Calculated properties

LDA predicts that a PuRu(1 1 0) slab [Pm$\bar{3}$m] (film thickness 11.7 Å) (remark: doubtful) has an electronic DOS in a window of about ±0.2 eV centered on the Fermi energy of 2.776 states/eV per atom, a spin polarization around the Fermi energy of 74.66 % and a largest single-site spin moment (m$_{max}$) of 4.695 μB.
rVV10 predicts that an atomically thin sheet of Pd$_{5}$SnSe$_{2}$ [I4/mmm] (layer number N = 1) (remark: doubtful) has an electronic DOS in a window of about ±0.2 eV centered on the Fermi energy of 0.522 states/eV per atom.
r2SCAN+rVV10 gives the (10-11) surface of FeNi6 [R-3] (8.2 Å film) an electronic DOS in a window of about ±0.2 eV centered on the Fermi energy of 1.058 states/eV per atom, a spin polarization around the Fermi energy of -68.11 % and a largest single-site spin moment (m$_{max}$) of 3.149 μB.
PBEsol gives the (311) surface of L12 TaCo3 [Pm-3m] (6.5 Å film) an electronic DOS in a window of about ±0.2 eV centered on the Fermi energy of 1.065 states/eV per atom, a spin polarization around the Fermi energy of -59.97 % and a largest single-site spin moment (m$_{max}$) of 1.478 μB.
TM gives a BaAgCuSb$_{2}$(1 0 0) slab [P4/nmm] (film thickness 4.7 Å) an electronic DOS in a window of about ±0.2 eV centered on the Fermi energy of 0.465 states/eV per atom.
PBEsol gives SrFeCoSi2 [I-4m2] an electronic DOS in a window of about ±0.2 eV centered on the Fermi energy of 0.612 states/eV per atom, a Voigt–Reuss–Hill shear modulus of 70.01 GPa, an E$_{VRH}$ of 165.4 GPa, a stiffness matrix element C11 of 216.7 GPa, a stiffness matrix element C12 of 66.17 GPa and a stiffness matrix element C13 of 48.17 GPa.
LDA gives the (11-20) surface of InSnSb [P3m1] (10.7 Å film) an electronic DOS in a window of about ±0.2 eV centered on the Fermi energy of 0.441 states/eV per atom.
HSE06 predicts that a LaPdGaAl(11$\bar{2}$0) slab [R3m] (film thickness 8.5 Å) has an electronic DOS in a window of about ±0.2 eV centered on the Fermi energy of 0.567 states/eV per atom.
r2SCAN+SOC predicts that the (010) surface of Cu2GeTe3 [Imm2] (6.3 Å film) has an electronic DOS in a window of about ±0.2 eV centered on the Fermi energy of 0.246 states/eV per atom.
PBEsol gives a Ca$_{5}$Pd$_{4}$Au(1 1 0) slab [P4/mmm] (film thickness 9.9 Å) an electronic DOS in a window of about ±0.2 eV centered on the Fermi energy of 0.367 states/eV per atom.
r2SCAN+D3(BJ) predicts that a Zr$_{2}$Ru$_{3}$PdSi$_{3}$(0 1 0) slab [Amm2] (film thickness 21.7 Å) has an electronic DOS in a window of about ±0.2 eV centered on the Fermi energy of 0.526 states/eV per atom.
PBEsol gives the (010) surface of Fe2Pt3Al [Cmmm] (11.7 Å film) an electronic DOS in a window of about ±0.2 eV centered on the Fermi energy of 0.675 states/eV per atom, a spin polarization around the Fermi energy of -51.40 % and a largest single-site spin moment (m$_{max}$) of 3.111 μB.
r2SCAN+D3(BJ) predicts that an atomically thin sheet of HfSnS$_{2}$Te$_{2}$ [P2/m] (N = 2 layers) has an electronic DOS in a window of about ±0.2 eV centered on the Fermi energy of 0.140 states/eV per atom.
HSE06 gives a ScNiCu(1 0 0) slab [Cmcm] (film thickness 3.9 Å) an electronic DOS in a window of about ±0.2 eV centered on the Fermi energy of 0.497 states/eV per atom.
HSE06 predicts that a W$_{2}$Fe$_{3}$P(10$\bar{1}$0) slab [P6$_{3}$/mmc] (film thickness 8.2 Å) has an electronic DOS in a window of about ±0.2 eV centered on the Fermi energy of 0.420 states/eV per atom, a spin polarization around the Fermi energy of 5.00 % and a largest single-site spin moment (m$_{max}$) of 3.125 μB.
LDA gives Pt$_{3}$Ni$_{2}$Au [P4/mmm] an electronic DOS in a window of about ±0.2 eV centered on the Fermi energy of 1.419 states/eV per atom, a spin polarization around the Fermi energy of -31.78 % and a largest single-site spin moment (m$_{max}$) of 0.628 μB.
r2SCAN predicts that a LaFeO$_{3}$(11$\bar{2}$0) slab [R$\bar{3}$c] (film thickness 5.4 Å) has an electronic DOS in a window of about ±0.2 eV centered on the Fermi energy of 0.344 states/eV per atom and a largest single-site spin moment (m$_{max}$) of 3.523 μB.
BEEF-vdW gives a slab cut parallel to the (001) plane of HfNb$_{2}$Ge (thickness ≈ 8 Å, indices referred to the ordered cell, Zr substituted for the outermost Nb) an electronic DOS in a window of about ±0.2 eV centered on the Fermi energy of 0.999 states/eV per atom.
HSE06 predicts that a Hf$_{3}$TiBi$_{2}$P$_{2}$(11$\bar{2}$0) slab [P3m1] (film thickness 3.8 Å) has an electronic DOS in a window of about ±0.2 eV centered on the Fermi energy of 0.400 states/eV per atom.
r2SCAN predicts that a slab cut parallel to the (010) plane of Y$_{2}$CuTe (thickness ≈ 11 Å, indices referred to the ordered cell, S substituted for the outermost Te) has an electronic DOS in a window of about ±0.2 eV centered on the Fermi energy of 0.670 states/eV per atom.
v2-sregTM gives a slab cut parallel to the (101) plane of CuInSn (~11 Å thick ({111} of the parent cubic lattice), outermost In replaced by Pd) (remark: doubtful) an electronic DOS in a window of about ±0.2 eV centered on the Fermi energy of 0.405 states/eV per atom.
TASK predicts that the (110) surface of CV2 [Pbcn] (10.6 Å film) has an electronic DOS in a window of about ±0.2 eV centered on the Fermi energy of 0.621 states/eV per atom.
PBEsol gives a GaSn$_{2}$Bi(1 1 0) slab [I$\bar{4}$2d] (film thickness 9.1 Å) an electronic DOS in a window of about ±0.2 eV centered on the Fermi energy of 0.221 states/eV per atom.
PBEsol gives a Mg$_{3}$Ir$_{2}$CuIn$_{3}$(10$\bar{1}$0) slab [P$\bar{6}$2m] (film thickness 6.6 Å) an electronic DOS in a window of about ±0.2 eV centered on the Fermi energy of 0.470 states/eV per atom.